Computed values

Formula	Symmetry	Functional	Remark	Result
LaY3	P63/mmc	DFT-r2SCAN	-	reflectance at a wavelength of 450 nm 58 %; reflectance at a wavelength of 550 nm 56 %; reflectance at a wavelength of 633 nm 55 %; reflectance at a wavelength of 650 nm 54 %
NbPtGe	P-62m, #189	DFT-r2SCAN	-	plasma energy ħω_p 1.32 eV; square root of the mean-square Fermi velocity 2.00 ×10⁵ m/s; ρ0 × λ 66.7 ×10⁻¹⁶ Ω m²; smallest principal plasma frequency 1.22 eV; ωp,max 1.49 eV; product of resistivity and electron mean free path along the most favourable axis 50.1 ×10⁻¹⁶ Ω m²
Sc4AsP2	Cmcm, #63	DFT-r2SCAN	-	number of electrons in occupied 3d states per Sc atom 1.9; occupied Sc 3d band center relative to the Fermi level -2.40 eV; number of electrons in occupied 4s states per As atom 1.6; occupied As 4s band center relative to the Fermi level -11.28 eV; number of electrons in occupied 4p states per As atom 4.1; occupied As 4p band center relative to the Fermi level -3.23 eV
alpha-Ca3Al2N4	-	DFT-r2SCAN	-	single-crystal elastic constant C46 -17.8 GPa
LaPd4S2	P4_2/mnm, #136	DFT-r2SCAN	-	average La Bader charge 1.72 e; average Pd Bader charge -0.05 e; average S Bader charge -0.76 e
La5Ag2In	I4/mcm, #140	DFT-r2SCAN	-	atomic volume 31 Å3/atom
Mg6AuBi2	P-62m	DFT-r2SCAN	metallic, and in good metals electrons carry most of the heat	Pugh's ductility index (B/G) 2.39; speed of sound (longitudinal) 3.55 km/s; S-wave velocity VS 1.84 km/s; average sound velocity 2.06 km/s; Debye temperature θD 215 K; minimum lattice thermal conductivity 0.49 W/mK
tin(IV) fluoride	I4/mmm, #139	r2SCAN with spin–orbit coupling	-	valence-band spin-splitting energy 0.00 meV; valence-band linear Rashba/Dresselhaus spin-splitting coefficient 0.00 eV Å; conduction-band spin splitting Δc 0.00 meV; coefficient α of the linear-in-k spin splitting in the conduction band 0.00 eV Å